Relaxed structures from a DFT study of Sn on Ga's site at the As core of the Frank partial of vacancy type in GaAs (F-43m)

They can include metastable forms and reference structures, such as a clean host or a free molecule. Learned potentials proposed many of the starting structures, and made any amorphous part.

The defect in the dipole's cell (As308Ga307Sn, charge -1), relaxed in r2SCAN:
616
Lattice="21.3215 -21.2769 -1.8854 20.0624 21.2769 1.9412 0 0 16.0337" pbc="T T T"
As 23.988 -11.885 0.048
Ga 26.312 -11.052 0.027
As 26.303 -8.589 0.033
Ga 28.543 -7.604 0.012
As 33.071 -7.413 0.04
Ga 7.862 -6.654 0.04
As 28.51 -5.195 0.024
Ga 24.009 -4.547 0.041
As 7.897 -4.195 0.029
Ga 30.552 -3.869 0.038
Ga 10.265 -3.631 -0.046
Ga 3.345 -2.982 0.026
As 24.095 -2.112 0.04
Ga 29.534 -1.691 0.037
Ga 26.356 -1.222 0.022
As 3.482 -0.5 0.037
As 37.708 -0.348 0.047
As 19.106 -18.341 0.089
Ga 21.496 -17.584 0.092
As 21.599 -15.121 0.07
Ga 23.966 -14.353 0.057
Ga 16.955 -14.101 0.075
As 17.009 -11.636 0.068
Ga 19.357 -10.95 0.063
Ga 12.435 -10.409 0.075
As 19.384 -8.499 0.061
As 12.448 -7.957 0.086
Ga 21.708 -7.758 0.052
Ga 14.814 -7.388 0.057
Ga 35.279 -6.237 0.056
As 21.708 -5.311 0.052
As 14.84 -4.956 0.059
Ga 17.184 -4.323 0.065
As 35.279 -3.716 0.052
Ga 37.639 -2.842 0.055
As 17.231 -1.904 0.088
Ga 19.546 -1.171 0.068
Ga 12.642 -0.579 0.089
Ga 14.93 2.129 0.212
As 12.569 1.766 0.838
Ga 9.514 7.636 1.796
As 7.438 6.128 1.909
As 14.118 7.701 1.932
As 9.541 10.09 1.889
Ga 11.696 11.38 1.921
Ga 27.515 -14.325 2
As 27.503 -11.805 2.034
Ga 29.694 -10.591 2.028
As 29.765 -8.13 2.041
Ga 25.16 -7.773 2.039
Ga 31.893 -6.754 2.049
As 25.152 -5.319 2.042
Ga 27.407 -4.38 2.029
As 31.885 -4.247 2.046
As 4.475 -3.878 2.033
Ga 34.054 -2.919 2.05
As 27.72 -1.948 2.032
Ga 22.986 -1.251 2.048
As 34.065 -0.295 2.041
Ga 4.787 0.277 2.027
Ga 38.95 0.456 2.05
Ga 31.872 0.997 2.03
As 22.981 1.176 2.045
Ga 25.288 1.953 2.033
As 4.949 2.779 2.01
Ga 7.374 3.494 1.95
As 32.158 3.478 2.02
Ga 34.543 4.033 2.022
As 25.297 4.358 2.023
As 18.529 4.526 2.044
Ga 27.644 4.922 2.02
Ga 20.818 5.3 2.027
As 34.659 6.518 2.011
As 27.728 7.353 2.005
As 20.849 7.738 1.996
Ga 30.107 7.857 2.007
Ga 23.161 8.471 1.998
Ga 16.357 8.603 1.979
As 30.13 10.311 1.997
As 23.188 10.912 1.983
As 16.321 11.048 1.952
Ga 25.528 11.589 1.988
Ga 18.622 11.871 1.968
As 25.559 14.031 1.976
As 18.639 14.327 1.955
Ga 20.977 15.097 1.966
As 21.037 17.556 1.956
As 22.675 -18.414 2.102
Ga 17.94 -17.489 2.092
As 25.15 -15.162 2.06
As 18.073 -15.01 2.079
Ga 20.438 -14.28 2.075
As 20.491 -11.816 2.066
As 13.554 -11.339 2.069
Ga 22.832 -11.053 2.053
Ga 15.906 -10.716 2.071
As 22.849 -8.592 2.052
As 15.925 -8.266 2.071
As 8.96 -7.583 2.051
Ga 18.272 -7.621 2.065
Ga 11.308 -6.971 2.06
As 18.291 -5.183 2.069
As 11.317 -4.492 2.058
Ga 20.605 -4.454 2.059
Ga 13.722 -4.102 2.062
Ga 6.858 -3.241 2.059
As 20.679 -2.017 2.061
As 13.682 -1.706 2.063
Ga 16.061 -1.065 2.077
As 7.1 -0.766 2.07
As 16.24 1.326 2.086
Ga 18.508 2.096 2.061
Ga 13.98 5.3 2.132
As 11.567 4.841 2.558
As 12.73 1.52 3.367
As 10.87 6.952 3.691
Ga 12.925 8.322 3.918
As 12.904 10.75 3.929
As 15.152 14.267 3.946
As 17.5 17.603 3.948
As 19.963 20.873 3.945
Ga 26.298 -11.056 4.038
As 26.292 -8.59 4.046
As 12.451 -7.943 4.04
Ga 28.515 -7.569 4.036
As 33.075 -7.447 4.047
As 28.493 -5.172 4.043
Ga 24.011 -4.55 4.049
Ga 30.547 -3.865 4.047
Ga 3.342 -2.977 4.029
Ga 29.53 -1.688 4.019
Ga 26.357 -1.226 4.045
As 3.478 -0.495 4.006
Ga 1.151 0.39 3.997
As 30.531 0.504 4.038
Ga 35.359 0.522 4.036
As 26.391 1.153 4.046
Ga 15.024 2.132 4.019
As 8.559 2.587 4.019
As 35.619 3.051 4.031
Ga 3.749 3.635 3.989
As 28.735 4.116 4.043
As 21.91 4.45 4.039
Ga 31.123 4.477 4.037
Ga 24.216 5.188 4.044
As 31.216 6.933 4.016
Ga 33.581 7.479 4.018
As 24.275 7.616 4.003
As 17.453 7.786 3.998
Ga 26.614 8.267 3.988
Ga 19.744 8.583 4.005
As 26.646 10.698 3.986
As 19.752 11.03 3.979
Ga 29.02 11.239 3.998
Ga 15.144 11.791 3.955
Ga 22.075 11.783 3.985
As 22.111 14.235 3.973
Ga 24.461 14.937 3.982
Ga 17.47 15.135 3.957
Ga 19.868 18.397 3.956
As 19.106 -18.342 4.101
Ga 21.495 -17.586 4.105
As 21.598 -15.122 4.082
Ga 23.963 -14.353 4.067
Ga 16.954 -14.106 4.081
As 23.978 -11.885 4.06
As 17.01 -11.641 4.072
Ga 19.358 -10.951 4.07
Ga 12.442 -10.396 4.057
As 19.385 -8.5 4.068
Ga 21.709 -7.76 4.058
Ga 14.814 -7.367 4.08
Ga 7.864 -6.666 4.065
Ga 35.276 -6.252 4.06
As 21.71 -5.313 4.06
As 14.833 -4.93 4.087
Ga 17.182 -4.319 4.074
As 7.903 -4.205 4.073
As 35.278 -3.726 4.051
Ga 37.636 -2.846 4.063
As 24.096 -2.114 4.054
As 17.231 -1.899 4.062
Ga 19.546 -1.165 4.055
Ga 12.692 -0.766 4.126
As 37.706 -0.35 4.052
Ga 8.24 0.085 4.135
As 19.551 1.266 4.091
Ga 21.851 2.016 4.05
As 15.169 4.527 4.087
Ga 17.432 5.351 4.053
Ga 10.267 -3.659 4.166
Ga 11.031 3.131 4.225
As 10.344 -1.242 4.805
Ga 28.607 1.827 4.8
Ga 9.575 7.342 5.806
As 9.606 9.897 5.841
As 7.372 6.135 5.899
As 14.006 7.541 5.948
Ga 11.689 11.332 5.931
Ga 27.518 -14.326 6.049
As 27.505 -11.813 6.038
Ga 29.727 -10.658 5.964
As 29.777 -8.177 6.01
Ga 31.89 -6.767 6.042
Ga 27.401 -4.365 6.048
As 31.885 -4.253 6.048
As 4.467 -3.864 6.039
As 27.735 -1.938 6.047
As 34.123 -0.329 6.047
Ga 4.662 0.325 6.023
Ga 31.931 0.875 6.038
Ga 25.215 1.912 6.04
As 4.956 2.807 5.992
As 32.154 3.413 6.028
Ga 7.39 3.58 5.998
Ga 34.527 4.024 6.033
As 25.339 4.34 6.03
Ga 27.669 5.058 6.025
Ga 20.807 5.288 6.047
As 34.657 6.51 6.024
As 27.715 7.453 6.012
As 20.865 7.73 6.004
Ga 30.112 7.877 6.014
Ga 16.26 8.523 5.989
Ga 23.174 8.474 6.007
As 30.139 10.328 6.005
As 23.193 10.913 5.991
As 16.289 10.987 5.966
Ga 25.536 11.572 5.997
Ga 18.596 11.843 5.978
As 25.564 14.021 5.989
As 18.626 14.306 5.965
Ga 20.967 15.088 5.973
As 21.033 17.55 5.963
As 22.693 -18.41 6.11
Ga 17.935 -17.487 6.099
As 25.154 -15.158 6.075
As 18.071 -15.008 6.088
Ga 20.436 -14.278 6.084
As 20.489 -11.814 6.076
As 13.545 -11.319 6.075
Ga 22.828 -11.05 6.066
Ga 15.905 -10.729 6.076
As 22.847 -8.589 6.064
As 15.927 -8.284 6.072
Ga 25.157 -7.771 6.052
As 8.98 -7.595 6.064
Ga 18.271 -7.625 6.073
Ga 11.362 -7.099 6.074
As 25.15 -5.316 6.054
As 18.286 -5.189 6.075
As 11.41 -4.673 6.078
Ga 20.6 -4.46 6.065
Ga 13.741 -4.006 6.095
Ga 6.835 -3.183 6.06
Ga 34.068 -2.941 6.055
As 20.65 -2.025 6.067
As 13.844 -1.561 6.133
Ga 22.962 -1.262 6.056
Ga 16.192 -1.023 6.085
As 6.919 -0.654 6.076
Ga 38.955 0.454 6.059
As 22.936 1.166 6.052
As 16.042 1.381 6.128
Ga 18.377 2.112 6.08
As 18.507 4.537 6.076
Ga 13.894 5.089 6.074
As 12.107 3.443 6.373
As 10.373 -1.196 7.334
Ga 28.608 1.828 7.273
As 10.719 6.873 7.861
Ga 12.838 8.218 7.943
As 12.88 10.681 7.939
Ga 28.537 -7.6 8.023
As 33.071 -7.438 8.05
As 28.505 -5.192 8.037
As 7.914 -4.186 8.043
Ga 30.548 -3.867 8.05
Ga 10.276 -3.625 7.978
Ga 3.352 -2.965 8.043
Ga 29.531 -1.689 8.05
Ga 26.353 -1.221 8.04
Ga 8.321 0.2 7.957
Ga 1.158 0.394 8.03
As 30.53 0.504 8.037
As 26.392 1.158 8.035
As 8.588 2.809 8.036
As 35.617 3.049 8.037
Ga 3.778 3.64 7.999
As 28.735 4.122 8.013
As 21.921 4.446 8.045
Ga 31.124 4.478 8.017
Ga 24.224 5.187 8.018
As 31.217 6.933 8.016
Ga 33.578 7.493 8.022
As 24.276 7.615 8.015
As 17.454 7.782 7.989
Ga 26.615 8.264 8.034
Ga 19.747 8.581 7.996
As 26.645 10.695 8.012
As 19.754 11.029 7.983
Ga 29.018 11.232 8.011
Ga 15.115 11.766 7.96
Ga 22.078 11.786 7.991
As 22.112 14.24 7.98
As 15.143 14.252 7.954
Ga 24.463 14.946 7.985
Ga 17.463 15.129 7.965
As 17.5 17.601 7.956
Ga 19.873 18.398 7.965
As 19.984 20.876 7.956
As 19.104 -18.34 8.103
Ga 21.492 -17.581 8.104
As 21.6 -15.119 8.089
Ga 23.967 -14.348 8.084
Ga 16.956 -14.101 8.092
As 23.985 -11.882 8.068
As 17.01 -11.635 8.085
Ga 26.308 -11.056 8.052
Ga 19.358 -10.949 8.08
Ga 12.437 -10.409 8.092
As 26.3 -8.591 8.052
As 19.383 -8.498 8.078
As 12.452 -7.956 8.102
Ga 21.707 -7.758 8.069
Ga 14.818 -7.389 8.072
Ga 7.869 -6.654 8.056
Ga 35.274 -6.252 8.069
As 21.706 -5.311 8.07
As 14.844 -4.957 8.073
Ga 24.007 -4.548 8.058
Ga 17.187 -4.321 8.082
As 35.277 -3.726 8.066
Ga 37.634 -2.848 8.07
As 24.093 -2.112 8.057
As 17.232 -1.901 8.107
Ga 19.548 -1.171 8.086
Ga 12.691 -0.593 8.105
As 3.492 -0.481 8.053
As 37.702 -0.352 8.063
Ga 35.356 0.52 8.059
As 19.557 1.259 8.054
Ga 21.855 2.013 8.057
As 15.102 4.531 8.122
Ga 17.381 5.35 8.084
Ga 14.94 2.126 8.231
Ga 10.74 4.356 8.165
As 12.586 1.737 8.885
Ga 9.492 7.57 9.825
As 14.096 7.667 9.948
As 9.543 10.036 9.897
Ga 11.689 11.349 9.933
Ga 29.692 -10.592 10.025
As 29.765 -8.13 10.043
Ga 27.406 -4.378 10.044
As 4.502 -3.85 10.044
Ga 6.891 -3.184 10.045
As 27.719 -1.947 10.047
As 7.166 -0.674 10.031
Ga 4.809 0.302 10.033
Ga 31.871 0.997 10.046
As 4.969 2.804 10.021
As 32.157 3.477 10.037
Ga 7.384 3.584 10.035
Ga 34.542 4.033 10.039
As 25.299 4.357 10.042
Ga 27.645 4.921 10.038
Ga 20.819 5.3 10.046
As 7.382 6.168 9.96
As 34.66 6.518 10.027
As 27.73 7.352 10.022
As 20.854 7.739 10.01
Ga 30.11 7.853 10.023
Ga 23.166 8.475 10.014
Ga 16.342 8.589 9.984
As 30.134 10.305 10.014
As 23.194 10.917 9.998
As 16.313 11.032 9.969
Ga 25.533 11.594 10.004
Ga 18.617 11.866 9.982
As 25.566 14.04 9.992
As 18.639 14.323 9.972
Ga 20.979 15.1 9.982
As 21.043 17.559 9.973
As 22.671 -18.413 10.109
Ga 17.94 -17.488 10.108
As 25.151 -15.162 10.09
As 18.073 -15.01 10.096
Ga 20.439 -14.28 10.094
Ga 27.516 -14.322 10.087
As 20.491 -11.816 10.084
As 27.501 -11.804 10.062
As 13.555 -11.341 10.085
Ga 22.831 -11.053 10.075
Ga 15.907 -10.716 10.089
As 22.848 -8.592 10.071
As 15.926 -8.266 10.089
Ga 25.159 -7.773 10.058
As 8.965 -7.591 10.062
Ga 18.273 -7.62 10.083
Ga 11.311 -6.973 10.075
Ga 31.892 -6.754 10.052
As 25.151 -5.319 10.059
As 18.29 -5.183 10.087
As 11.322 -4.491 10.08
Ga 20.605 -4.454 10.077
As 31.885 -4.247 10.054
Ga 13.729 -4.114 10.08
Ga 34.053 -2.918 10.062
As 20.678 -2.017 10.081
As 13.692 -1.719 10.09
Ga 22.985 -1.251 10.066
Ga 16.067 -1.064 10.101
As 34.064 -0.295 10.056
Ga 38.945 0.457 10.061
As 22.981 1.176 10.063
As 16.24 1.33 10.114
Ga 25.288 1.952 10.051
Ga 18.51 2.096 10.08
As 18.529 4.526 10.067
Ga 13.986 5.271 10.153
As 11.564 4.749 10.566
As 12.734 1.491 11.402
As 10.866 6.895 11.708
Ga 12.912 8.3 11.935
As 12.9 10.734 11.942
Ga 28.518 -7.57 12.044
Ga 3.344 -2.977 12.037
Ga 29.532 -1.689 12.033
As 3.474 -0.495 11.998
Ga 1.149 0.392 12
Ga 15.02 2.134 12.05
As 35.618 3.052 12.047
Ga 3.742 3.635 12.004
As 31.217 6.931 12.034
Ga 33.582 7.478 12.034
As 24.275 7.616 12.019
As 17.452 7.785 12.003
Ga 26.614 8.266 12.004
Ga 19.745 8.585 12.013
As 26.647 10.698 12.002
As 19.756 11.035 11.992
Ga 29.023 11.232 12.011
Ga 15.14 11.784 11.972
Ga 22.081 11.792 11.999
As 22.123 14.247 11.988
As 15.151 14.261 11.96
Ga 24.477 14.956 11.998
Ga 17.468 15.133 11.972
As 17.499 17.602 11.962
Ga 19.867 18.397 11.969
As 19.957 20.873 11.956
As 19.107 -18.341 12.116
Ga 21.497 -17.587 12.12
As 21.598 -15.123 12.101
Ga 23.964 -14.357 12.094
Ga 16.953 -14.106 12.098
As 23.981 -11.887 12.081
As 17.009 -11.641 12.091
Ga 26.3 -11.052 12.063
Ga 19.357 -10.951 12.088
Ga 12.442 -10.399 12.073
As 26.294 -8.587 12.064
As 19.385 -8.5 12.086
As 12.452 -7.947 12.056
Ga 21.709 -7.759 12.077
Ga 14.814 -7.37 12.099
As 33.075 -7.426 12.054
Ga 7.864 -6.672 12.064
Ga 35.28 -6.239 12.071
As 21.71 -5.313 12.078
As 28.495 -5.173 12.055
As 14.832 -4.933 12.11
Ga 24.012 -4.549 12.067
Ga 17.181 -4.32 12.093
As 7.901 -4.212 12.058
Ga 30.55 -3.866 12.058
As 35.279 -3.717 12.063
Ga 37.638 -2.841 12.077
As 24.097 -2.114 12.071
As 17.228 -1.9 12.087
Ga 19.544 -1.165 12.076
Ga 26.359 -1.228 12.063
As 37.707 -0.346 12.067
As 30.532 0.503 12.055
Ga 35.358 0.523 12.051
As 26.392 1.152 12.064
As 19.55 1.265 12.11
Ga 21.851 2.015 12.068
As 8.55 2.579 12.062
As 28.736 4.115 12.061
As 21.909 4.449 12.058
As 15.144 4.53 12.129
Ga 31.124 4.476 12.055
Ga 24.215 5.188 12.061
Ga 17.414 5.349 12.068
Ga 10.263 -3.665 12.189
Ga 12.684 -0.794 12.153
Ga 8.239 0.076 12.159
Ga 11.03 3.082 12.281
As 10.332 -1.254 12.839
Ga 28.608 1.826 12.817
Ga 9.597 7.386 13.847
As 9.605 9.934 13.841
Ga 11.692 11.36 13.935
Ga 29.728 -10.645 13.976
As 29.777 -8.165 14.023
Ga 6.802 -3.253 14.044
As 6.848 -0.764 14.014
Ga 4.636 0.296 14.028
As 4.922 2.781 13.999
As 32.155 3.413 14.047
As 25.339 4.339 14.047
Ga 27.669 5.057 14.042
As 7.417 6.088 13.951
As 34.657 6.51 14.042
As 27.714 7.452 14.029
As 14.029 7.575 13.966
As 20.859 7.731 14.018
Ga 30.111 7.876 14.031
Ga 16.278 8.536 13.997
Ga 23.17 8.473 14.021
As 30.138 10.326 14.022
As 23.19 10.912 14.006
As 16.299 11.002 13.981
Ga 25.534 11.57 14.011
Ga 18.603 11.85 13.991
As 25.562 14.019 14.004
As 18.631 14.312 13.979
Ga 20.971 15.091 13.986
As 21.035 17.552 13.974
As 22.688 -18.414 14.128
Ga 17.938 -17.488 14.117
As 25.168 -15.169 14.093
As 18.07 -15.009 14.105
Ga 20.434 -14.28 14.102
Ga 27.543 -14.34 14.067
As 20.49 -11.815 14.093
As 27.514 -11.819 14.054
As 13.543 -11.319 14.092
Ga 22.829 -11.05 14.084
Ga 15.904 -10.729 14.094
As 22.849 -8.589 14.081
As 15.926 -8.284 14.092
Ga 25.159 -7.767 14.069
As 8.973 -7.592 14.076
Ga 18.27 -7.626 14.09
Ga 11.358 -7.108 14.088
Ga 31.892 -6.758 14.057
As 25.153 -5.314 14.072
As 18.286 -5.19 14.093
As 11.404 -4.687 14.096
Ga 20.6 -4.461 14.082
Ga 27.407 -4.371 14.065
As 31.885 -4.246 14.064
Ga 13.732 -4.01 14.116
As 4.437 -3.896 14.05
Ga 34.07 -2.937 14.071
As 20.651 -2.026 14.085
As 27.74 -1.942 14.064
Ga 22.963 -1.262 14.073
Ga 16.176 -1.026 14.108
As 34.126 -0.327 14.065
Ga 38.958 0.455 14.074
Ga 31.932 0.875 14.056
As 22.937 1.165 14.069
Ga 25.215 1.912 14.057
Ga 18.373 2.112 14.098
Ga 7.353 3.488 14.063
Ga 34.528 4.024 14.05
As 18.495 4.539 14.092
Ga 13.856 5.123 14.117
Ga 20.798 5.289 14.062
As 13.825 -1.566 14.167
As 16.04 1.378 14.151
As 12.069 3.488 14.418
Ga 28.609 1.828 15.29
As 10.314 -1.214 15.366
As 10.873 7.194 15.879
Ga 8.11 0.023 15.967
Ga 1.157 0.39 16.048
As 8.461 2.47 16.024
Ga 3.772 3.625 16.018
As 28.735 4.122 16.03
Ga 31.124 4.479 16.035
Ga 24.221 5.187 16.033
As 31.216 6.935 16.034
Ga 33.577 7.493 16.039
As 24.271 7.615 16.031
As 17.452 7.787 16.008
Ga 26.611 8.263 16.05
Ga 12.959 8.418 15.953
Ga 19.744 8.579 16.013
As 26.641 10.693 16.028
As 12.93 10.825 15.951
As 19.749 11.026 15.999
Ga 29.013 11.234 16.026
Ga 15.163 11.841 15.975
Ga 22.071 11.777 16.007
As 22.1 14.227 15.995
As 15.165 14.306 15.969
Ga 24.446 14.923 16.001
Ga 17.483 15.157 15.98
As 17.51 17.62 15.971
Ga 19.881 18.408 15.979
As 19.99 20.882 15.968
As 30.531 0.504 16.055
Ga 35.359 0.521 16.077
As 26.393 1.157 16.052
As 19.557 1.26 16.07
Ga 21.855 2.013 16.073
As 35.619 3.049 16.054
As 21.917 4.447 16.059
As 15.088 4.537 16.142
Sn 10.315 4.604 16.09
Ga 17.368 5.356 16.101
